We ran PBEsol on InMgO6SiY in R3 and found that its total (electronic + ionic) dielectric constant is 37.5.
We ran r²SCAN on Ca3Ga2O6 in I4/mmm (at 6 GPa) and found that its total (electronic + ionic) dielectric constant is 24.6.
We ran LDA on the cesium rubidium rhodium fluoride CsRb2RhF6 in R-3 and found that its total (electronic + ionic) dielectric constant is 5.5.
When AlC2KO6 in R-3 is calculated with r²SCAN, the total (electronic + ionic) dielectric constant is 5.8.
We ran PBEsol on Al2AsGaP2 in I-4m2 and found that its total (electronic + ionic) dielectric constant is 11.7.
In the lab, unstrained SiO2 (amorphous) shows a static permittivity of 3.78 (298 K). We ran r²SCAN on SiO2 in Ibam (-2.4% biaxial strain in the (010) plane) and found that its total (electronic + ionic) dielectric constant is 4.5.
Experimentally, unstrained La2O3 (hexagonal, P-3m1) has a static permittivity of 30. We ran r²SCAN on hexagonal La2O3 in P-3m1 (+1.5% uniaxial strain along [1-100], other dimensions held) and found that its total (electronic + ionic) dielectric constant is 28.4.
When the zinc platinum oxide Zn2PtO4 in Cmmm is calculated with r²SCAN, the total (electronic + ionic) dielectric constant is 14.0.
When OsRuAs4 in P2/m is calculated with PBEsol (remark: doubtful), the total (electronic + ionic) dielectric constant is 34.9.
When Rb2BiSbO4 in C2 (-1.5% uniaxial strain along [100]) is calculated with r²SCAN, the total (electronic + ionic) dielectric constant is 10.5.
We ran PBEsol on AgInCl4 in I-4 and found that its total (electronic + ionic) dielectric constant is 5.9.
We ran PBEsol on the magnesium zirconium sulfide Mg6ZrS8 in Fm-3m and found that its total (electronic + ionic) dielectric constant is 17.6.
We ran PBEsol on the calcium aluminum bismuth oxide Ca2AlBiO6 in I4/m and found that its total (electronic + ionic) dielectric constant is 34.1.
We ran PBEsol on the lead zinc sulfide PbZn3S4 in P-43m and found that its total (electronic + ionic) dielectric constant is 11.0.
When C2N4Si in Pn-3m (external pressure of 2 GPa) is calculated with PBEsol, the total (electronic + ionic) dielectric constant is 4.7.
We ran PBEsol on lithium azide in R-3m and found that its total (electronic + ionic) dielectric constant is 9.0.